Computed values

amorphous SiO2 with 4.1 OH per nm², reaction O-H* + MoCl5 → O-MoCl4* + HCl at a full inhibitor layer of CF3COOH (bound by CF3COOH + OH* → C2O2F3* + H2O; 3.4 per nm²), 1.45 nm² cell, gas at 10 Pa / transition-state theory on optB88-vdW//r²SCAN+rVV10 (remark: not checked against measurements; a higher saddle may lie on the way; one patch of a glass that a learned potential made; the slab has a lower form; with estimated vibrations) / base-10 logarithm of the per-site net rate in s⁻¹ at 250 °C, assuming no competing reactions: -16.7 / base-10 logarithm of the per-site net rate in s⁻¹ at 400 °C, assuming no competing reactions: -13.1 / base-10 logarithm of the per-site net rate in s⁻¹ at 550 °C, assuming no competing reactions: -10.8
amorphous Si3N4 with 4.3 NH2 and 4.3 NH per nm², reaction Ru(dmbd)(CO)3 → RuC9H10O3(NH2)* (in which the surface's Si-N bond parts, with what it took from the surface in brackets; Ru(dmbd)(CO)3 = tricarbonyl(2,3-dimethylbutadiene)ruthenium) at a full inhibitor layer of butanal (bound by butanal → C4H8O*; 0.9 per nm²), 1.16 nm² cell, gas at 10 Pa / transition-state theory on rev-vdW-DF2//r²SCAN+rVV10 (remark: not checked against measurements; its edge-sharing tetrahedra may be unusually reactive; one patch of a glass that a learned potential made; the product can fall back, so it assumes a further step that takes 1 s; the slab has a lower form; with estimated vibrations) / base-10 logarithm of the per-site net rate in s⁻¹ at 150 °C, assuming no competing reactions: -18.5 / base-10 logarithm of the per-site net rate in s⁻¹ at 250 °C, assuming no competing reactions: -18.1 / base-10 logarithm of the per-site net rate in s⁻¹ at 350 °C, assuming no competing reactions: -17.8